Simulation summary

At the rSCAN level, neutral iridium on the zirconium site in Mg3ZrIr4 [#229] (32-atom cell, from the pure elements) (remark: doubtful: it includes the strain energy of another functional's geometry) shows a formation energy E_f of 3.7 eV. At the DFT-HSE06 level, a neutral oxygen vacancy (site 1 of 2) in monoclinic BaCO3 [#11] (40-atom cell, from the pure elements) shows a formation energy E_f of 4.9 eV. According to GAM, Sr2RuZnO6 [#12] has a mean density of states in a window of roughly ±0.4 eV centred on EF of 0.343 states/eV per atom, a spin polarisation in the vicinity of the Fermi level of 87.74 % and a largest local magnetic moment (spin contribution) of 1.381 μB. At the DFT-r2SCAN level, a neutral interstitial oxygen atom in Sc2Pt3Al [#166] (24-atom cell) shows a maximum host-atom displacement of 0.320 Å. According to DFT-HSE06, the (100) CaHfIr surface [#129] (4.5 Å film) (remark: doubtful) has a mean density of states in a window of roughly ±0.2 eV centred on EF of 0.636 states/eV per atom. At the DFT-r2SCAN level, Br substituting for Te in Cd5S4Te [I-4m2] (1 in 5) shows a lattice parameter a of 4.247 Å, a cell parameter along the c axis of 30.20 Å, an average nearest-neighbor distance at the 4-coordinate dopant site of 2.877 Å and a relative variation of the volume per atom of 0.298 %. According to DFT-HSE06, HfVPd3Te10 [P1] has a mean density of states in a window of roughly ±0.4 eV centred on EF of 0.322 states/eV per atom, a spin polarisation in the vicinity of the Fermi level of 2.87 % and a largest local magnetic moment (spin contribution) of 1.701 μB. At the WC level, the (10-10) MgCu3Zn2 surface [#194] (10.8 Å film) shows a work function of 3.8 eV. According to optPBE-vdW, the (100) Pt2PdNi6 surface [#136] (3.8 Å film) has a magnetization M of 0.7 μB per atom. According to AM05, the (100) surface of MgCo2B2 [I4/mmm] (5.1 Å film) has a computed E_gap of 0.0 eV. At the DFT-HSE06 level, the (100) Fe3Al surface [#139] (10.0 Å film) (remark: doubtful: it includes the strain energy of another functional's geometry) shows a surface energy per unit area of 1.8 J m-2. According to DFT-PBEsol, the (100) surface of Pt2Ni [I4/mmm] (4.1 Å film) has a mean density of states in a window of roughly ±0.2 eV centred on EF of 1.829 states/eV per atom, a spin polarisation in the vicinity of the Fermi level of -52.20 % and a largest local magnetic moment (spin contribution) of 1.007 μB. According to WC, V4Pd4AgAu3 [#5] has a mean density of states in a window of roughly ±0.4 eV centred on EF of 0.817 states/eV per atom. According to DFT-PBEsol, Ti3RhCo8 [P2/m] has a Hill-averaged shear modulus GH of 113.8 GPa, a Young's modulus E in the Hill approximation of 294.2 GPa, a largest local magnetic moment (spin contribution) of 0.262 μB, a Poisson's ratio (Hill) of 0.293, a speed of sound (longitudinal, polycrystalline) of 6.650 km s⁻¹ and a vt (polycrystal) of 3.599 km s⁻¹. At the vdW-DF3-opt1 level, Zr substituting for Hf in Ti2Hf2MoC5 [R-3m] (1 in 8) shows a mean density of states in a window of roughly ±0.4 eV centred on EF of 0.255 states/eV per atom. According to HSE06+D3, ordered Al0.75In0.25Se [#8] has a computed E_gap of 2.0 eV. At the HSE06+D3 level, a sheet of Mo2SSeTe2 [C2/m] (2 layers) shows a computed E_gap of 1.1 eV. According to DFT-PBEsol, MgPtAgGa [#216] has a lowest zone-centre optic mode frequency (negative when imaginary) of 88.03 cm⁻¹. According to SCAN+rVV10, Nb2CrFe2Ru [#12] (remark: doubtful) has a magnetization M of 0.4 μB per atom. According to DFT-PBEsol, Ag12AlGa5 [#189] has a computed E_gap of 0.0 eV. At the DFT-PBEsol level, YScRhNi [#216] shows a mean density of states in a window of roughly ±0.4 eV centred on EF of 0.619 states/eV per atom. At the DFT-r2SCAN level, a neutral Ga-on-As antisite (site 1 of 3) in GaAl5As4Sb2 [P2] (24-atom cell, from the pure elements) (remark: doubtful) shows a formation energy E_f of 2.5 eV. According to WC, PdRhRu12 [#10] (remark: doubtful: it includes the strain energy of another functional's geometry) has a heat of formation of 0.1 eV/atom. According to DFT-r2SCAN, a substitutional lutetium impurity at the calcium site in CaZnHf2N4 [#63] (1 in 4) has a lattice parameter a of 3.247 Å, a lattice parameter b of 10.82 Å, a cell parameter along the c axis of 11.23 Å, an average nearest-neighbor distance at the 2-coordinate dopant site of 2.297 Å and a relative variation of the volume per atom of -1.409 %.